Calculated properties

| Formula | Space group | System | Method | E<sub>surf</sub> [J/m²] |
|---|---|---|---|---|
| rhombohedral Ga<sub>2</sub>Zr<sub>5</sub>C<sub>3</sub> | R-3m, rhombohedral | (10-11) face | r²SCAN+rVV10 | 2.29 |